DFT results

HSE12 run on Fr₂RbBiH₂F₄ (space group I4/mmm) (remark: doubtful: the cell and its end members may not have kept one structure) finished: energy of mixing from Fr2RbBiF6 and Fr2RbBiH6 in the Fm-3m structure = 31.44 meV/atom